C at the Σ3(111)[1-10] symmetric tilt CTB of fcc Rh, solute coverage 1.33 atoms/nm² by DFT (r2SCAN) (remark: this method missed its lab check; the solute's site lies off the boundary plane) -> E_seg at the most stable site (reference: most stable site in bulk Rh, negative = bound) 0.00 eV